Calculations on the Zr<sub>3</sub>NiSi<sub>3</sub> (20-1) surface in C2/m, No. 12 (without spin polarization) with DFT-r2SCAN yield a γ<sub>surf</sub> of 1.97 J/m². Calculations on the NbAs (001) surface in Pmmn, No. 59 with DFT-r2SCAN yield a γ<sub>surf</sub> of 0.98 J/m². Calculations on the NaLaTa<sub>2</sub>O<sub>7</sub> (100) surface in P4<sub>1</sub>22, No. 91 with DFT-r2SCAN yield a γ<sub>surf</sub> of 1.28 J/m². With DFT-r2SCAN, we obtain for the HgZnSi<sub>2</sub>As<sub>4</sub> (110) surface in I-4, No. 82 a γ<sub>surf</sub> of 0.63 J/m². With DFT-r2SCAN, we obtain for the ZrZn<sub>3</sub>Al<sub>4</sub> (001) surface in P4/mmm, No. 123 a γ<sub>surf</sub> of 1.01 J/m². With DFT-r2SCAN, we obtain for the (100) surface of Pb4Pt3Sn5O24 in P2 a γ<sub>surf</sub> of 1.31 J/m². Calculations on the (211) surface of YCoAl in Imma with DFT-r2SCAN yield a γ<sub>surf</sub> of 1.29 J/m². Calculations on the BiCu<sub>2</sub>O<sub>3</sub> (001) surface in P2<sub>1</sub>/m, No. 11 with r2SCAN+U+rVV10 yield a γ<sub>surf</sub> of 0.30 J/m².